When NiAu$_{2}$PtSi$_{4}$ (space group #6) is calculated with PBE, the Au-site bond length averaged over the 10 nearest neighbours is 2.920 Å.